Simulation summary

Calculations on a (110)-oriented film of CrIr4 (about 8 Å thick ({210} on the underlying cubic axes), with Au for the outermost Ir) with DFT-LDA yield a magnetic moment of 0.2 μB/atom.
With HSE06 hybrid DFT, we obtain for CdZn6O7 (C2) a lattice constant a of 10.35 Å, a lattice constant b of 4.646 Å, a lattice constant c of 7.336 Å and a β of the conventional cell of 98.21 °.
With DFT-LDA, we obtain for HfTiTa2Se8 (P-1) a density of states within about 0.4 eV of the Fermi level of 0.468 states/eV per atom.
With HSE06 hybrid DFT, we obtain for Pt6TeSe5 (R32) (remark: doubtful: it includes the strain energy of another functional's geometry) a formation energy of -0.1 eV/atom.
With GGA-PBEsol, we obtain for Cd incorporated on the Mg sublattice in SrMg4Y3 (P4/mmm) (1 in 16) a density of states within about 0.4 eV of the Fermi level of 1.005 states/eV per atom.
With r2SCAN meta-GGA, we obtain for Br incorporated on the Te sublattice (next to 1 V and 2 Zr) in a sheet of ZrVTe4 (1 in 24) a work function of 5.2 eV.
Calculations on ZrTi5Co4Si6 (Amm2) with BEEF-vdW yield a density of states within about 0.4 eV of the Fermi level of 0.799 states/eV per atom.
Calculations on Ba4As2Se (Fd-3m) with HSE06 hybrid DFT (remark: doubtful) yield a hole mass (harmonic mean over directions) of 3.278 m_e.
Calculations on YScAlN3 (Cm) with DFT-LDA (remark: doubtful: it includes the strain energy of another functional's geometry) yield a formation energy of -2.0 eV/atom.
With OFR2, we obtain for a neutral Se interstitial in TaSn2S4Se2 (C2/m) (27-atom cell, from the pure elements) (remark: doubtful: it includes the strain energy of another functional's geometry) a formation energy of 1.3 eV.
With r2SCAN+SOC, we obtain for a (1 0 0) slab of SrAc2S2H4 (I4/mmm) (8.3 Å film) a surface energy of 0.9 J/m2.
With optB88-vdW, we obtain for a (10-10) slab of Ca2Cu4SiGe (P-3m1) (7.1 Å film) a density of states within about 0.2 eV of the Fermi level of 0.323 states/eV per atom.
Calculations on a neutral native Sr interstitial in Sr2LuBiO6 (C2/m) (30-atom cell) with MN15 (remark: doubtful) yield a calculated widest gap near the Fermi level of 3.397 eV.
With rev-vdW-DF2, we obtain for Ge incorporated on the S sublattice in 2H-TaS2 (1 in 16) a density of states within about 0.4 eV of the Fermi level of 0.630 states/eV per atom.
Calculations on Ru incorporated on the Pt sublattice in 1T-PtS2 (P-3m1) (1 in 9) with r2SCAN meta-GGA (remark: doubtful: the moment doesn't fit the electron count, so bands are partly filled on this k-mesh) yield a net spin moment of the cell of 1.35 μB and a largest spin moment on one atom of 0.612 μB.
With r2SCAN+SOC, we obtain for a neutral missing Pt atom in Mg3Y3IrPt2 (P31m) (27-atom cell) a density of states within about 0.4 eV of the Fermi level of 0.647 states/eV per atom.
With r2SCAN+D3(BJ), we obtain for Sc incorporated on the Hf sublattice (8-fold site) in Hf3GeO8 (I-42m) (1 in 12) (remark: doubtful: the moment doesn't fit the electron count, so bands are partly filled on this k-mesh) a net spin moment of the cell of 0.859 μB and a largest spin moment on one atom of 0.065 μB.
Calculations on InCrO2 (R-3m) with HSE06 hybrid DFT yield a density of states within about 0.4 eV of the Fermi level of 0.023 states/eV per atom, a spin polarisation near the Fermi level of 2.53 % and a largest spin moment on one atom of 2.636 μB.
With HSE06 hybrid DFT, we obtain for CoIrSb2P2 (Pc) an energy of mixing from IrSbP and CoSbP in the P21/c structure of 21.10 meV/atom.
Calculations on a (10-10) slab of IrCu3 (P63/mmc) (9.0 Å film) with r2SCAN+D3(BJ) yield a work function of 4.9 eV.
With HSE06 hybrid DFT, we obtain for a neutral Cu-on-Ni antisite (next to 3 Al, 3 Cu and 6 Ni) in Ni2CuAl4 (R3m) (28-atom cell) a density of states within about 0.4 eV of the Fermi level of 0.306 states/eV per atom.
Calculations on W incorporated on the Ag sublattice in Ti2Ag (I4/mmm) (1 in 9) with GGA-PBEsol yield a substitution energy of 0.9 eV.
Calculations on Zr2N2O (I4/mmm) with DFT-LDA yield a calculated widest gap near the Fermi level of 1.478 eV and a calculated gap between filled and empty levels of 1.478 eV.
Calculations on a (1 1 0) slab of TiMnRuSn (F-43m) (6.5 Å film) with GGA-PBEsol yield a work function of 4.5 eV.